low-density amorphous InGaZnO4 (5.24 g/cm³), Ga atom (bonded to 4 O at 1.78 to 1.92 Å), melt-quench model no. 4, without defects by r2SCAN with semicore states (remark: such values missed their lab check; a learned potential made the glass) => quadrupole coupling C_Q of ⁷¹Ga -29.0 MHz